First-principles data

[r2SCAN+rVV10 with HSE06 band edges] orthorhombic hafnium pentatelluride (010)/rhombohedral aluminum fluoride (0001) Schottky contact (remark: this method failed a lab check: a barrier's change between two metals on one substrate): electron Schottky barrier = 1.31 eV, hole Schottky barrier = 9.44 eV
[r2SCAN with hybrid band edges] amorphous Al2Ba2O5 on 4H-SiC (remark: a learned potential made the glass; this method failed a lab check: barrier for electrons): conduction-edge offset (Al₂Ba₂O₅ minus 4H-SiC) = 0.776 eV